Q: What does LAK give for Zr3SiO8 (#10) (fixed Sn3SiO8 cell)?
A: The hole effective mass (harmonic mean over directions) is 2.344 m_0.

Task: estimate the r2SCAN result for cubic perovskite cesium trichlorogermanate.
Answer: hole effective mass (harmonic mean over directions) 0.090 m_0

Q: What does PBEsol give for Sc2F3Cl3 (P-6m2) (remark: doubtful)?
A: The hole effective mass (harmonic mean over directions) is 2.199 m_0.

Task: estimate the PBEsol result for Sb2Si2O7 (#227) (remark: doubtful).
Answer: hole effective mass (harmonic mean over directions) 1.902 m_0

Task: estimate the r2SCAN result for HfSn3O8 (hafnium tin oxide) (#121) (under 10 GPa).
Answer: hole effective mass (harmonic mean over directions) 1.495 m_0

Q: What does PBE give for Sn2ScTaO6 (tin scandium tantalum oxide) (#38)?
A: The hole effective mass (harmonic mean over directions) is 0.601 m_0.

Q: What does PBE give for InGa5N6 (indium gallium nitride) (#146) ((11-20)-plane biaxial strain: +1.6%)?
A: The hole effective mass (harmonic mean over directions) is 0.296 m_0, the energy difference ΔE with respect to the unstrained lattice is 6.166 meV atom⁻¹ and the half-trace of the in-plane stress tensor (compression negative) is 4.994 GPa.

Task: estimate the vdW-DF-C09 result for ordered SrZr0.5Hf0.5O3 (#99) (remark: doubtful).
Answer: hole effective mass (harmonic mean over directions) 1.374 m_0

Task: estimate the PBE result for Bi2PbHfO6 (bismuth lead hafnium oxide) (#25).
Answer: hole effective mass (harmonic mean over directions) 1.083 m_0

Q: What does r2SCAN give for octalithium plumbate (#148) (uniaxially strained by +1.6% along [0001]) (remark: doubtful)?
A: The hole effective mass (harmonic mean over directions) is 1.568 m_0.

Q: What does LDA give for GaAl3B2N6 (P3m1)?
A: The hole effective mass (harmonic mean over directions) is 0.714 m_0.

Q: What does PBE+D4 give for Al4TeSeS2 (R3m)?
A: The hole effective mass (harmonic mean over directions) is 0.308 m_0.

Task: estimate the PBEsol result for SnCdO2 (tin cadmium oxide) (#99) (fixed SnZnO2 cell).
Answer: hole effective mass (harmonic mean over directions) 0.799 m_0

Q: What does PBEsol give for Sc2GaAlSe6 (R3)?
A: The hole effective mass (harmonic mean over directions) is 0.312 m_0.

Task: estimate the PBE+D3(BJ) result for cubic perovskite lanthanum aluminium oxide ((001) biaxial strain, ε_∥ = +1%, ε_⊥ = 0) (remark: doubtful).
Answer: hole effective mass (harmonic mean over directions) 0.917 m_0

Task: estimate the r2SCAN result for TiWO5 (titanium tungsten oxide) (#6) ((001)-plane biaxial strain: -2%).
Answer: hole effective mass (harmonic mean over directions) 1.833 m_0 and half-trace of the in-plane stress tensor (compression negative) -9.410 GPa

Q: What does GFN1-xTB (tight binding) give for W3MoS8 (P-6m2) (at 3 GPa)?
A: The hole effective mass (harmonic mean over directions) is 0.600 m_0.

Q: What does PBE+D3(BJ) give for ordered In0.25Ga0.75Se (#8)?
A: The hole effective mass (harmonic mean over directions) is 0.173 m_0.

Q: What does LDA give for Ga5AlN6 (gallium aluminum nitride) (#8)?
A: The hole effective mass (harmonic mean over directions) is 0.451 m_0.

Task: estimate the r2SCAN result for ordered Mg0.5Cd0.5Sn0.5Ge0.5O3 (#146).
Answer: hole effective mass (harmonic mean over directions) 1.956 m_0

Q: What does PBE+D3 give for α-sodium aluminum dioxide (uniaxially strained by -0.5% along [1-100]) (remark: doubtful)?
A: The hole effective mass (harmonic mean over directions) is 1.050 m_0.

Task: estimate the PBEsol result for magnesium metavanadate (#12) (under 4 GPa).
Answer: hole effective mass (harmonic mean over directions) 1.837 m_0

Q: What does WC give for hexagonal lanthanum sesquioxide (#164) ((0001)-plane biaxial strain: -2%)?
A: The hole effective mass (harmonic mean over directions) is 1.319 m_0.

Task: estimate the PBE result for ordered AlAs0.75Sb0.25 (#160).
Answer: hole effective mass (harmonic mean over directions) 0.261 m_0